DFT (r2SCAN) run on silicon (Fd-3m, no. 227), W_Si at the 60° perfect dislocation, Burgers vector 1/2⟨110⟩, line along ⟨110⟩, glide plane (111), core structure: glide set, with a 5/7 ring and its core atoms paired along the line, one defect per 15.4 Å of line (remark: this method missed its lab check; the clean dislocation would itself be charged) finished: defect–dislocation binding energy for q = 0, positive for attraction = 1.06 eV
RPBE run on oxygen adatom on niobium (110) (remark: not checked against measurements) finished: adsorption energy relative to the free atom (negative = bound) = -7.375 eV
r²SCAN with half a core hole run on a-InGaO (In:Ga = 1:5), O atom (neighbours Ga at 1.84 Å (which has 4 O), Ga at 1.98 Å (3 O), In at 2.22 Å (6 O); 3.14 Å from the defect) at an O vacancy (charge 0; the missing O was bonded to 1 In and 2 Ga; nearest metals In at 1.8 Å, Ga at 1.8 Å, Ga at 3.0 Å, Ga at 3.1 Å and Ga at 3.5 Å), 1 eV broadening, energies calibrated against the measured ZnO peak (remark: not checked against measurements; a learned potential made the glass) finished: O K-edge XAS peak cross-section (1st of 3 peaks) = 1.20 Mb, σ_peak (O K-edge, 2nd of 3 peaks) = 0.95 Mb, maximum cross-section of the 3rd of 3 peaks in the O K-edge absorption spectrum = 0.52 Mb
RPBE//r²SCAN+rVV10 run on clean GaP(110), etch step *GaCl + HCl(g) → *GaCl-Cl + H (on 1 P), where Cl is shared with Ga (HCl splitting its H-Cl bond; once the site has reacted with 1 HCl), 1.25 nm² surface cell (remark: not checked against measurements; a higher saddle may lie on the way; the saddle covers only a later part of the step) finished: energy barrier from the start of the reaction path = 0.88 eV, E_TS relative to the separated reactants = -0.11 eV
r²SCAN+rVV10 run on amorphous SiO2 with 4.1 OH per nm², etch step (*O)2Si(OH)2 + HF(g) + NH3(g) → (*O)SiF(OH)2 + *OH + NH3(g) (HF breaking the Si-O back bond, with NH3 as the proton's relay), at a site where one Si atom starts bonded to O at 1.60, O at 1.63, O at 1.64, O at 1.64 Å, 1.45 nm² cell (remark: one patch of a glass that a learned potential made; one site of one small amorphous model; the surface is metastable, as it has a lower form) finished: length of the newly formed Si-F bond in the product = 1.60 Å, length of the newly formed O-H bond in the product = 0.96 Å
DFT-PBEsol run on interfacial diffusion of Cl at the Rh(111)/TaN(0001) coincidence interface with N-terminated WC-type TaN, 16:13 coincidence cell, rotation angle 13.9°, TaN strained by 1.5% and 1.5% (remark: the same calculation in r2SCAN missed its lab check; an idealized interface) finished: Arrhenius activation energy for diffusion along [-101], including any point-defect formation term = 2.45 eV, Arrhenius activation energy for diffusion along [1-21], including any point-defect formation term = 2.45 eV, minimum activation energy over directions, referenced to bulk diffusion = -0.73 eV, ΔQ + E_seg for the direction of lowest activation energy, with ΔQ = Q_gb − Q_bulk = -2.29 eV
DFT (r2SCAN) run on a-GaZnO (Ga:Zn = 5:1), Ga atom (bonded to 5 O at 1.88 to 2.07 Å), quenched sample no. 5, free of defects (remark: such values missed their lab check; a learned potential made the glass) finished: ⁷¹Ga C_Q = 9.3 MHz, asymmetry η_Q of the quadrupole coupling tensor = 0.50
ωB97M-V/SMD//B3LYP-D4 run on HO2⁻ oxidation of the Si-Si bond in Si(OH)3-Si(SiH3)(GeH3)2, a cluster model of SiGe, in water, 3 additional explicit water molecules, 1 M etchant, stepwise oxidation (remark: this method missed its lab check; the change with temperature is unreliable) finished: maximum Gibbs energy rise from the reactants or any minimum to a later transition state at 80 °C = 35.2 kJ mol⁻¹, log10 of the per-bond transition state theory rate in s⁻¹ at 80 °C in 1 M etchant = 7.7
r²SCAN on r²SCAN+rVV10 geometries run on bare anatase-phase TiO2 (101) substrate, O atom (bonded to N) of intact adsorbed N2O, areal coverage of 0.86 per square nanometer (remark: less sure, as electrons probably drifted into a level that the hole pulls down) finished: Bader charge of O with the core hole (hole charge included) = -0.21 e, Bader electrons gained by the adsorbate upon core-hole creation (overestimates the charge transfer) = 0.20
harmonic transition-state theory on RPBE//rev-vdW-DF2 run on conversion of adsorbed CH3CH2OH to adsorbed CH3CHOH plus adsorbed hydrogen on Ru(0001) covered beforehand by 1.3 COD per nm², 1.59 nm² cell, cod: 1,5-cyclooctadiene finished: log10 of the reverse rate coefficient in s⁻¹ per surface site at 300 °C, for unit coverages of the reacting species = 6.5
r²SCAN+rVV10 run on freestanding (001)-oriented ZrO2 thin film 4 cation layers thick, cut from the ferroelectric orthorhombic Pca2_1 phase, polarization along the c axis, (1×2) surface cell, 1 O²⁻ added to the positive side and 1 removed from the negative side per 53 Å² (remark: not checked against measurements; it may have no barrier to the lower form; only metastable) finished: relative energy (vs. this slab's lowest-energy structure found) = 157 meV per cation
r²SCAN+rVV10 run on free-standing α-Al2O3(0001) slab (corundum, R-3c) with 7 cation layers, 1 substitutional In on Al sites per 78 Å² cell, cation layer 2, no adsorbates, 2×2 in-plane supercell, hkl relative to a 4.8 Å × 4.8 Å × 13.0 Å cell (remark: this method missed its lab check) finished: segregation energy of In from the film's middle, negative if favorable = -0.183 eV per In
ωB97M-V/SMD//B3LYP-D4 with no outer waters run on aqueous [WOF2(OH)3]²⁻, octahedral, doublet finished: lowest Wiberg index of any tungsten–fluorine bond = 0.38, WBI_max(W–F) = 0.47, Wiberg bond index (WBI) of the W–oxo bond = 1.61, min. W–O(hydroxo) Wiberg bond order (WBO) = 0.59, largest W–hydroxide Wiberg bond order = 0.66
HSE06 (partly with r²SCAN force constants) + T-matrix and Boltzmann transport run on beta-silicon nitride, Cd atom occupying a Si lattice site, charge -2, defect conc. 1E20 cm-3, w/o free-carrier scattering (remark: the same calculation in r2SCAN missed its lab check on dopants that give free carriers; this method makes the pure crystal's conductivity far too high) finished: mean phonon-defect scattering rate τ⁻¹ at 2 THz from the mass perturbation V_M alone = 1.5 ns⁻¹, mean phonon-defect scattering rate τ⁻¹ at 3 THz from the mass perturbation V_M alone = 14 ns⁻¹, mean phonon-defect scattering rate τ⁻¹ at 4 THz from the mass perturbation V_M alone = 54 ns⁻¹, mean phonon-defect scattering rate τ⁻¹ at 6 THz from the mass perturbation V_M alone = 190 ns⁻¹, mean phonon-defect scattering rate τ⁻¹ at 8 THz from the mass perturbation V_M alone = 90 ns⁻¹, mean phonon-defect scattering rate τ⁻¹ at 12 THz from the mass perturbation V_M alone = 65 ns⁻¹
DFT (r2SCAN) run on C on O's site with added H near the interface of amorphous Al2O3 on β-Ga2O3(-201), depth 0.8 Å in β-Ga2O3 (from interface 1) (remark: one site in one model; a metastable level in HSE06; the passivant doesn't stay bonded at the defect; includes a wider rearrangement of the stack; the same calculation in HSE06 missed its lab check) finished: (+4/+3) defect level above E_V of β-Ga2O3 = 1.25 eV, (+3/+2) defect level above E_V of β-Ga2O3 = 2.77 eV
r²SCAN+rVV10 on rescaled rev-vdW-DF2 geometries run on interstitial Cl in the subsurface of Co/Si-terminated CoSi(100), Cl coverage of 1.3 atoms/nm², most favorable site 2.15 to 4.3 Å beneath the surface (remark: the same calculation in rev-vdW-DF2 missed its lab check on pure metals; the slab may have a lower magnetic state; the clean slab may be magnetic; metastable, as a structure with a displaced host atom lies over 1 eV lower) finished: ΔE_abs(Cl) vs. HCl(g) − ½ H2(g) (< 0 exothermic) = 9.22 eV
HSE06 on r²SCAN+rVV10 geometries run on antipolar orthorhombic (Pbca) HfO2 with Ca on 6.25% of the cation sites and compensating vacancies on 3.12% of the O sites, clamped to the polar phase's (001) plane at +2% biaxial strain, in its own lowest orientation, one quasi-random Hf30Ca2O62 cell (remark: not checked against measurements) finished: calculated E_g (counting any defect levels) = 5.3 eV
LAK run on interstitial N in a stack of amorphous HfO2 and amorphous SiO2 between TiN(001) electrodes with 1.7 more O per nm², in the electrode's outer plane at interface 2 (with the amorphous SiO2), 8.6×10¹³ per cm² (remark: one site in one model; not checked against measurements) finished: formation energy with E_F at the electrode Fermi level, relative to N2 molecules = 1.40 eV
HISS run on wurtzite aluminum nitride, interstitial Al, spin-polarized, total moment 1 μB at charge state 0 and 0 μB at charge state -1, not the lowest-energy structure but a metastable one at charge state 0 (remark: such values missed their lab check) finished: emission FWHM at 0 K for hole capture in charge state -1 = 0.39 eV
optB86b-vdW run on bilayer heterojunction with a WS2 top layer and a polar CuInP2S6 bottom layer, 2×2 top layer, 1×1 polar bottom layer strained to fit, its intrinsic dipole pointing to WS2 above its Cu side (remark: not checked against measurements; this method probably binds layers somewhat too strongly) finished: interlayer binding energy = 20.83 meV Å⁻²
DD-PBE0 on HSE06 geometries run on theta-alumina, Ga–H complex (Ga_Al–H_i), charge 0, spin 1/2, on the Al site with 4 O at a mean 1.77 Å, about C1 symmetry, nucleus: O with 2 Al at 1.75 to 1.82 Å and 1 Ga at 1.83 Å, 2.52 Å from the atom with the most spin (remark: this charge is never the stable one) finished: ¹⁷O isotropic hyperfine coupling constant = -40.5 MHz, anisotropic ¹⁷O hyperfine coupling constant b (A∥ = a + 2b) = -8.04 MHz, C_Q(¹⁷O) = 4.60 MHz, spin-up minus spin-down electron count in the atom's Voronoi cell = 0.046 electrons
hybrid DFT (HSE06) run on cubic indium oxide, F–Ga complex (F_O–Ga_In), most stable geometry for each charge state (remark: not checked against measurements) finished: P_min (q = +1, E_F at VBM), lowest principal value of the elastic dipole tensor P_ij (P > 0 for expansion) = -7.4 eV, middle principal elastic dipole moment at charge +1, Fermi level at VBM (sign convention: positive expands the crystal) = -6.3 eV, largest elastic dipole eigenvalue at charge +1, Fermi energy at the valence-band maximum (positive if the lattice expands) = -5.7 eV
B3LYP-D4/C-PCM run on second transition state in the aqueous cleavage of the Ge-O bond of Ge(GeH3)(OH)2-OGeH3 (a cluster model of germanium's native oxide) by H2O2 (keeping its O-O bond), 3 further explicit waters, etchant at 1 mol/L, associative path; at this point: H transfer finished: interatomic distance r(Ge-O) for the bond to the departing group = 1.873 Å, imag. freq. (abs. value) = 568 cm⁻¹
LC-ωPBE-D3(BJ)/SMD//B3LYP-D4 run on aqueous W-O scission with H2SO4 as the etching species (WO2(OH)-OWO2OH cluster for WO3), 3 additional explicit water molecules, 1 M preassociated etchant, incoming ligand binds to the metal first (remark: this method missed its lab check; includes the metal's uptake of water; the metal may hold too few waters; forms with a further bridge, which can be much lower, were left out) finished: ΔG_PC relative to isolated reactants (T = 25 °C) = -18.6 kJ mol⁻¹
rev-vdW-DF2//r²SCAN+rVV10 run on BaF2 (111), reaction BaH* + F* + SiH4(g) → BaH2* + SiH3F(g) at a top Ba atom (originally bonded to 7 F), 1.48 nm² surface cell (remark: not checked against measurements) finished: ΔE of ligand uptake = 1.36 eV
rev-vdW-DF2//r²SCAN+rVV10 run on initially bare Rh(100), after adsorbing 10.5 Cl per nm², reaction Cl(g) → Cl(surface), 1.15 nm² cell (remark: r2SCAN+rVV10 missed its lab check; r2SCAN+rVV10's magnetism here may be an artefact) finished: mean reaction energy between zero coverage and this coverage = -3.17 eV
HSE06 (partly with r²SCAN force constants) + T-matrix and Boltzmann transport run on hexagonal indium nitride, C atom occupying a N lattice site, charge state 0, 1 unpaired electron, isotropic average (remark: the same calculation in r2SCAN missed its lab check; leaves out scattering by the defect's spin or reorientation; rough, as its electronic state depends on the k-points) finished: lattice contribution to the thermal conductivity at 300 K with 1 × 10¹⁷ defects per cm³ = 132 W/(m·K), phonon heat conductivity for 1 × 10¹⁸ defects per cubic centimetre at 300 K = 128 W/(m·K), κ_L at 300 K with 1 × 10¹⁹ defects/cm³ = 103 W/(m·K), phononic thermal conductivity at 300 K with 1 × 10²⁰ defects per cubic centimeter = 48.8 W/(m·K), κ_lat(300 K) at a defect concentration of 1×10²¹ cm⁻³ = 13.1 W/(m·K)
r²SCAN ΔSCF on r²SCAN+rVV10 geometries run on bare monoclinic HfO2(001), surface Hf atom (bonded to 6 O; 0.8 Å below the adsorbate-free surface's top heavy atom) beside intact adsorbed C2H4, coverage 0.95 per nm² (remark: its lab check passed, but had no case like this; the surface is metastable, as it has a lower form; its calibration, in a metal, may not carry over; a bond of the surface opens; less sure for a transition metal in a compound) finished: Hf 4f7/2 core ionization energy (relative to the vacuum level of the surface with no adsorbate, calibrated using one experimental peak) = 22.16 eV
rev-vdW-DF2 on r²SCAN+rVV10 geometries run on La2Si2O7 in non-crystalline form, reaction La-O + CH3OH → La-OCH3 + H-O of one molecule with one La-O bond, one 2.16 Å bond screened for low saddle-point and product energies, nearest neighbours 6 O for the attacked La and 3 La for the leaving O, whose remaining bonds lie 127° and 138° from this one (remark: the same calculation in r2SCAN+rVV10 missed its lab check on reaction energies; a learned potential made the glass; other bonds change too; the search is unsure in glasses with a metal; the attacked bond doesn't fully break) finished: product-state energy with the free molecule plus empty glass as the zero of energy (negative = more stable) = -0.92 eV
DFT-PBEsol run on cobalt (P63/mmc, no. 194), under equibiaxial tensile strain in the (10-10) plane, relaxed along the normal finished: minimum phonon frequency over q-points commensurate with a small supercell at a biaxial strain of 6% (excluding acoustic modes at Γ, imaginary given as negative) = 1.90 THz
LAK on r²SCAN geometries run on amorphous multicomponent oxide with In, Ga and Zn cations in a mole ratio of 4:1:1, In atom (bonded to 5 O; 2.58 Å from the defect) at interstitial H (charge -1; as a hydroxyl; nearest metals Ga at 2.5 Å, Ga at 2.5 Å, In at 2.6 Å, In at 2.7 Å and In at 2.8 Å) (remark: such values missed their lab check, which had only other elements; a learned potential made the glass; the structure isn't a minimum in HSE06; metals trap two of the electrons, and in HSE06 such forms are almost never as stable as charge +1) finished: QCC C_Q for In-115 = 216 MHz
TASK on r²SCAN geometries run on substitutionally W-doped Zn2SnO4 (P4122) (25% of Sn sites, 3.1×10²¹ cm⁻³), non-SOC calculation, ordered array of neutral impurities, host at its undoped r2SCAN lattice constants (remark: not checked against measurements) finished: ΔE on doping, lowest split VBM level (majority spin) = -0.197 eV, spectral weight of the lowest component of the split valence band maximum in the majority-spin channel = 20 %, energy shift on doping of the second-lowest component of the split valence band maximum in the majority-spin channel = 0.017 eV, host VBM character of the second-lowest VBM-derived majority-spin level = 74 %